Within r2SCAN, the (111) surface of Fr2PdBr6 (Fm-3m, cubic) (slab thickness = 6.2 Å) is found to have a surface energy σ of 0.09 J m-2.

Within r2SCAN, a Sb substitutional on Sn (Sb_Sn) in SrCaNi4Sn2 (P-6m2, hexagonal) (site fraction 1/8) is found to have an electronic density of states near the Fermi level (within about 0.4 eV) of 0.609 states/eV per atom.